Calculations on the junction between β-Al0.25In0.5Ga1.25O3 and β-Al0.75In0.5Ga0.75O3 on a (010) β-Al0.25In0.5Ga1.25O3 substrate with a dielectric-dependent hybrid + spin-orbit coupling yield an electron barrier from the first layer into the second of 0.275 eV, a theoretical first layer's gap of 4.54 eV and a theoretical second layer's gap of 4.89 eV.
Calculations on the junction between GaAs and Ga0.3125In0.6875P on a (001) AlAs substrate with HSE06 + spin-orbit coupling yield an electron barrier from the first layer into the second of 0.00305 eV, a hole barrier from the first layer into the second of 0.391 eV, a theoretical first layer's gap of 1.27 eV and a theoretical second layer's gap of 1.66 eV.
Calculations on AlAs0.375P0.625/In0.4375Al0.5625As0.4375P0.5625 on In0.4375Al0.5625As0.4375P0.5625(001) with HSE06 + spin-orbit coupling yield an electron barrier from the first layer into the second of 0.371 eV, a hole barrier from the first layer into the second of -0.0952 eV, a theoretical first layer's gap of 1.74 eV and a theoretical second layer's gap of 2.02 eV.
Calculations on In0.25Al0.4375Ga0.3125N/In0.0625Al0.125Ga0.8125N on Al0.1875Ga0.8125N(0001) with HSE06 + spin-orbit coupling yield an electron barrier from the first layer into the second of 0.207 eV.
Calculations on the junction between Cd0.5625Zn0.4375Se and Hg0.3125Cd0.6875S0.875Se0.125 on a (001) Zn0.5Cd0.5Se substrate with HSE06 + spin-orbit coupling yield an electron barrier from the first layer into the second of -0.549 eV, a hole barrier from the first layer into the second of 0.232 eV, a theoretical first layer's gap of 1.68 eV and a theoretical second layer's gap of 1.37 eV.
With a dielectric-dependent hybrid + spin-orbit coupling, we obtain for the junction between CaZrO3 and Pb0.5Ca0.5SnO3 on a (001) SrTiO3 substrate (remark: this method failed a lab check: barrier for electrons) an electron barrier from the first layer into the second of -1.55 eV.
Calculations on the junction between Ga0.4375In0.5625As and In0.5625Al0.4375As0.9375Sb0.0625 on a (001) InP substrate with HSE06 + spin-orbit coupling yield an electron barrier from the first layer into the second of 0.423 eV, a hole barrier from the first layer into the second of 0.147 eV, a theoretical first layer's gap of 0.601 eV and a theoretical second layer's gap of 1.17 eV.
With HSE06 + spin-orbit coupling, we obtain for the junction between InAs and In0.8125Ga0.1875As0.375P0.625 on a (001) In0.81Al0.19As substrate an electron barrier from the first layer into the second of 0.324 eV, a hole barrier from the first layer into the second of 0.195 eV, a theoretical first layer's gap of 0.313 eV and a theoretical second layer's gap of 0.832 eV.
Calculations on the junction between Ge0.75Si0.25 and Ge0.46875Si0.53125 on a (110) Ge substrate with HSE06 + spin-orbit coupling yield an electron barrier from the first layer into the second of -0.126 eV, a hole barrier from the first layer into the second of 0.173 eV, a theoretical first layer's gap of 0.836 eV and a theoretical second layer's gap of 0.884 eV.
With HSE06 + spin-orbit coupling, we obtain for the junction between In0.0625Al0.875Ga0.0625N and Ga0.6875Al0.3125N on a (0001) AlN substrate an electron barrier from the first layer into the second of -0.506 eV, a theoretical first layer's gap of 4.84 eV and a theoretical second layer's gap of 3.97 eV.
With a dielectric-dependent hybrid + spin-orbit coupling, we obtain for the junction between β-Ga1.25Al0.75O3 and β-Ga2O3 on a (010) β-Al1.25In0.5Ga0.25O3 substrate an electron barrier from the first layer into the second of -0.736 eV, a theoretical first layer's gap of 5.71 eV and a theoretical second layer's gap of 5.00 eV.
With HSE06 + spin-orbit coupling, we obtain for In0.5Ga0.5As0.25P0.75/GaAs on GaAs(001) an electron barrier from the first layer into the second of -0.0445 eV, a hole barrier from the first layer into the second of -0.283 eV, a theoretical first layer's gap of 1.63 eV and a theoretical second layer's gap of 1.30 eV.
With HSE06 + spin-orbit coupling, we obtain for the junction between AlN and Ga0.75Al0.25N on a (0001) GaN substrate an electron barrier from the first layer into the second of -1.09 eV, a theoretical first layer's gap of 5.08 eV and a theoretical second layer's gap of 3.68 eV.
Calculations on the junction between InAs and Zn0.5Cd0.5S0.125Se0.4375Te0.4375 on a (110) InAs substrate with HSE06 + spin-orbit coupling (remark: this method failed a lab check: barrier for electrons) yield an electron barrier from the first layer into the second of 0.639 eV.
With HSE06 + spin-orbit coupling, we obtain for the junction between MgSe0.4375S0.5625 and Hg0.5625Zn0.4375S0.8125Te0.1875 on a (001) InP substrate an electron barrier from the first layer into the second of -1.66 eV, a hole barrier from the first layer into the second of -1.20 eV, a theoretical first layer's gap of 3.81 eV and a theoretical second layer's gap of 0.953 eV.
With HSE06 + spin-orbit coupling, we obtain for Ge/Si0.59375Ge0.40625 on Si(001) an electron barrier from the first layer into the second of -0.257 eV, a hole barrier from the first layer into the second of 0.633 eV, a theoretical first layer's gap of 0.455 eV and a theoretical second layer's gap of 0.831 eV.
Calculations on the junction between Cd0.125Zn0.875Te and ZnTe on a (001) GaSb substrate with HSE06 + spin-orbit coupling yield an electron barrier from the first layer into the second of 0.107 eV, a hole barrier from the first layer into the second of 0.0112 eV, a theoretical first layer's gap of 1.84 eV and a theoretical second layer's gap of 1.96 eV.
With HSE06 + spin-orbit coupling, we obtain for the junction between Ga0.4375In0.5625Sb and Al0.8125In0.1875Sb on a (001) In0.375Ga0.625Sb substrate an electron barrier from the first layer into the second of 0.795 eV, a hole barrier from the first layer into the second of 0.422 eV, a theoretical first layer's gap of 0.207 eV and a theoretical second layer's gap of 1.42 eV.
Calculations on the junction between In0.5Ga0.5As0.75P0.25 and Ga0.125In0.875P on a (110) InP substrate with HSE06 + spin-orbit coupling yield an electron barrier from the first layer into the second of 0.183 eV, a hole barrier from the first layer into the second of 0.351 eV, a theoretical first layer's gap of 0.780 eV and a theoretical second layer's gap of 1.31 eV.
Calculations on GaSb/In0.5625Al0.3125Ga0.125As0.5Sb0.5 on GaSb(001) with HSE06 + spin-orbit coupling yield an electron barrier from the first layer into the second of -0.206 eV, a hole barrier from the first layer into the second of 0.359 eV, a theoretical first layer's gap of 0.589 eV and a theoretical second layer's gap of 0.742 eV.
Calculations on the junction between Cd0.1875Zn0.8125Te and CdS0.625Se0.125Te0.25 on a (110) ZnTe substrate with HSE06 + spin-orbit coupling yield an electron barrier from the first layer into the second of -1.13 eV, a hole barrier from the first layer into the second of 0.681 eV, a theoretical first layer's gap of 1.80 eV and a theoretical second layer's gap of 1.36 eV.
With HSE06 + spin-orbit coupling, we obtain for the junction between Ga0.5625Al0.4375As and Ga0.8125Al0.1875As on a (001) GaAs substrate an electron barrier from the first layer into the second of -0.236 eV, a hole barrier from the first layer into the second of -0.145 eV, a theoretical first layer's gap of 1.92 eV and a theoretical second layer's gap of 1.53 eV.
Calculations on the junction between Ga0.5Al0.5N and GaN on a (0001) GaN substrate with HSE06 + spin-orbit coupling yield an electron barrier from the first layer into the second of -0.567 eV, a theoretical first layer's gap of 4.12 eV and a theoretical second layer's gap of 3.22 eV.
With HSE06 + spin-orbit coupling, we obtain for In0.3125Ga0.6875As/In0.3125Al0.375Ga0.3125As on In0.3125Ga0.6875As(110) an electron barrier from the first layer into the second of 0.389 eV, a hole barrier from the first layer into the second of 0.196 eV, a theoretical first layer's gap of 0.798 eV and a theoretical second layer's gap of 1.38 eV.